Calculated properties

compound  space group  system  theory  remark  result
AlCo₃Sc₂  P6₃/mmc, #194  (101̄0) surface plane, 13.0 Å thick film  PBEsol  -  average nearest-neighbor distance 2.462 Å; extent of the slab's atomic coordinates along the surface normal 11.63 Å; separation of the closest pair of atoms 2.233 Å
Al₂SrH₂  P3̄m1, #164  -  PBEsol  -  computed energy band gap 0.00 eV
Ru₅V₄Sc  P4/mmm, #123  (110) surface plane, 6.4 Å thick film  HSE06  -  density of states within about 0.2 eV of the Fermi energy 0.513 states/eV per atom
AsOF  P2₁/c, #14  -  vdW-DF-cx  -  computed widest band gap in the vicinity of the Fermi level 4.123 eV; computed HOMO-LUMO gap 4.123 eV
ScHfRhZn  F-43m  neutral Hf-on-Zn antisite, 32-atom cell, from the pure elements  r2SCAN+SOC  doubtful: it includes the strain energy of another functional's geometry  defect formation energy 1.89 eV
Ti3Ni2  P4/mmm  (110) surface, 8.4 Å film  PBEsol  -  specific surface energy 1.85 J m-2
AuRhBa₂N  P4/mmm, #123  -  PBEsol+DMFT  -  largest screened d-shell local moment in the paramagnetic phase 0.050 μ_B; largest instantaneous d-electron local moment 1.127 μ_B; quasiparticle mass renormalization 1.040
Mg2Rh2Al  P4/mbm  neutral Mg vacancy, 40-atom cell, from the pure elements  HSE06  doubtful: it includes the strain energy of another functional's geometry  defect formation energy 2.58 eV
Zn2Al7  P-31m  Cd substituting for Zn, 1 in 6  r2SCAN  doubtful  density of states within about 0.4 eV of the Fermi energy 0.317 states/eV per atom
Al₃GaIn₂P₆  Pm, #6  Si dopant on an In site (site 2 of 2), 1 of 4 replaced  r2SCAN  -  substitutional energy 1.32 eV
Au₃LaSr  Cmcm, #63  (001) surface plane, 9.1 Å thick film  PET-MAD-S 1.6 (machine-learned potential)  -  specific surface energy 0.88 J m-2
Al₈C₃N₄  R3̄m, #166  -  r2SCAN-L  -  density of states within about 0.4 eV of the Fermi energy 0.091 states/eV per atom
La2PdCuGe2  P-6m2  -  PET-OMat-S (machine-learned potential)  -  enthalpy of formation -0.80 eV per atom
IrSr₄O₆  R3̄c, #167  As dopant on an O site, 1 of 24 replaced  PBEsol  -  net spin magnetisation per cell 2.996 μ_B; largest atomic spin magnetic moment 0.475 μ_B
Al₉Ni₄Co₂  R3, #146  -  PET-OMat-S (machine-learned potential)  -  volume per atom 13.8 Å³/atom
Ni₂SmSb₂  P4/nmm, #129  (100) surface plane, 4.4 Å thick film  SevenNet-l3i5 (machine-learned potential)  not the ground state  specific surface energy 0.63 J m-2